Computed values

[ωB97M-V//PBE0-D3(BJ)] gas-phase reaction SnEt4 + H2S → SnEt3(SH) + C2H6 (remark: not checked against measurements; the barrier from the reactants' complex may be much higher): enthalpy of activation at 298 K (one step, relative to separated reactants) = 137.7 kJ mol⁻¹, one-step Gibbs activation energy at 298 K and 1 bar with respect to the free reactants = 183 kJ mol⁻¹, one-step Gibbs activation energy at 500 K and 1 bar with respect to the free reactants = 213 kJ mol⁻¹, one-step Gibbs activation energy at 700 K and 1 bar with respect to the free reactants = 243 kJ mol⁻¹
[PBE0-D3(BJ)] gas-phase reaction Ge(hmds)2 + HF → GeF(hmds) + SiMe3(NHSiMe3), hmds: bis(trimethylsilyl)amido (remark: not checked against measurements; the reactants first form a complex; the barrier from the reactants' complex may be much higher): enthalpy of activation at 298 K (one step, relative to separated reactants) = -15.7 kJ mol⁻¹, ΔS_act at 298 K, 1 bar (one step, reactants at infinite separation) = -147 J/(mol K)
[ωB97M-V//PBE0-D3(BJ)] gas-phase reaction WCp2H2 + H2O → WCpH2(OH) + CpH (remark: not checked against measurements; the barrier from the reactants' complex may be much higher): enthalpy of activation at 298 K (one step, relative to separated reactants) = 179.4 kJ mol⁻¹, one-step Gibbs activation energy at 298 K and 1 bar with respect to the free reactants = 225 kJ mol⁻¹, one-step Gibbs activation energy at 500 K and 1 bar with respect to the free reactants = 256 kJ mol⁻¹, one-step Gibbs activation energy at 700 K and 1 bar with respect to the free reactants = 286 kJ mol⁻¹
[CCSD(T)//PBE0-D3(BJ)] gas-phase reaction TiBr4 + H2S → TiBr3(SH) + HBr (remark: not checked against measurements; the barrier from the reactants' complex may be much higher): enthalpy of activation at 298 K (one step, relative to separated reactants) = 93.1 kJ mol⁻¹
[r2SCAN-D4//ωB97M-V] the gas-phase reaction Li(OiPr) → LiH + Me2CO (remark: not checked against measurements; the saddle lies below the separated products): Δ‡H at 298 K (one step) = 106.5 kJ mol⁻¹
[ωB97M(2)//PBE0-D3(BJ)] gas-phase reaction SnF4 + H2S → SnF3(SH) + HF (remark: not checked against measurements; the barrier from the reactants' complex may be much higher): enthalpy of activation at 298 K (one step, relative to separated reactants) = 15.7 kJ mol⁻¹
[PBE0-D3(BJ)//ωB97X-D3(BJ)] gas-phase reaction SiCl(CH3)3 + Si(OOH)(OSiH3)3 → Si(CH3)3(OOSi(OSiH3)3) + HCl, second reactant: a molecular model of a hydroperoxide; surface modeled: silica (remark: not checked against measurements): Δ‡H at 298 K (singlet PES, referenced to separated reactants) = 96.4 kJ mol⁻¹
[CCSD(T)//PBE0-D3(BJ)] gas-phase reaction SnCl3(OiPr) → SnHCl3 + Me2CO (remark: not checked against measurements): Δ‡H at 298 K (one step) = 193.0 kJ mol⁻¹
[ωB97M-V//ωB97X-D3(BJ)] gas-phase reaction MoCl5 + cyclo[NHSiH2NHSiH2] → Mo(cyclo[NSiH2NHSiH2])Cl4 + HCl, second reactant: a molecular model of a silazane ring of two Si; surface modeled: silicon nitride (remark: not checked against measurements; a structure keeps a stray imaginary mode): H(TS) − H(separated reactants) at 298 K on the doublet (S = 1/2) surface = -9.3 kJ mol⁻¹
[r2SCAN-D4//ωB97X-D3(BJ)] gas-phase addition MoO2(acac)2 + NH3 → MoO(acac)2(NH2)(OH), acac: acetylacetonate (remark: not checked against measurements): Δ‡H at 298 K (singlet PES, referenced to separated reactants) = 111.6 kJ mol⁻¹
[ωB97M-V//PBE0-D3(BJ)] gas-phase reaction SnCl3(NEt2) → SnHCl3 + EtN=CHMe (remark: not checked against measurements): Δ‡H at 298 K (one step) = 222.6 kJ mol⁻¹, single-step Gibbs free energy barrier at 298 K and 1 bar = 224 kJ mol⁻¹, single-step Gibbs free energy barrier at 500 K and 1 bar = 225 kJ mol⁻¹, single-step Gibbs free energy barrier at 700 K and 1 bar = 225 kJ mol⁻¹
[CCSD(T)//PBE0-D3(BJ)] gas-phase reaction WCp2H2 + NH3 → WCp2H(NH2) + H2 (remark: not checked against measurements; the barrier from the reactants' complex may be much higher): enthalpy of activation at 298 K (one step, relative to separated reactants) = 247.3 kJ mol⁻¹